Calculated properties

r2SCAN predicts that a Zn atom (bonded to 5 O at 1.99 to 2.19 Å) in amorphous InGaZnO4 generated with a cooling rate of 3 K/ps (non-defective cell, melt-quench realization 8) (remark: such values missed their lab check; a learned potential made the glass) has a quadrupole coupling C_Q of ⁶⁷Zn of -16.5 MHz and a field-gradient asymmetry η of 0.79.

HSE06 ΔSCF on r2SCAN+rVV10 geometries gives a Zr atom (in C9H17N2O3Zr; bonded to 2 N and 5 C, and to O of the surface) of the adsorbed product of the step O-Zr(C5H5)(NMe2)2* + O3 → O-Zr(C5H5)(NMe2)(NMeCH2-OOOH)* (earlier: ZrCp(NMe2)3 binds at O-H and loses NMe2 as HNMe2) on hydroxylated α-cristobalite SiO2(101) (single silanols, 4.9 OH/nm²) (surface coverage 0.61 nm⁻²) (remark: its lab check passed, but had no case like this; its calibration, in a metal, may not carry over; the product may have lower forms; less sure for a transition metal in a compound) a core-level Zr 3d5/2 binding energy (from the vacuum level of the adsorbate-free surface, calibrated to one measured line) of 186.77 eV.